HSE06 ΔSCF on r2SCAN geometries gives a Ga atom (with a share of the trapped electrons; neighbours O at 1.96, 2.04, 2.10 and 2.20 Å; nearest metal In at 2.74 Å; 3.24 Å from the defect) at interstitial H (charge -1; as a hydroxyl; nearest metals Ga at 2.5 Å, Ga at 2.7 Å, In at 2.8 Å, Ga at 3.2 Å and Zn at 3.2 Å) in amorphous form of InGaZnO4 (remark: not checked against measurements; a learned potential made the glass; it may ionize in a larger cell; metals trap two of the electrons, and in HSE06 such forms are almost never as stable as charge +1; includes a lasting rearrangement of the glass; without the cell's charged background, about 0.2 eV higher per unit of positive charge) a Ga 2p XPS binding energy shift vs. the mean over Ga atoms in the defect-free film of -0.60 eV.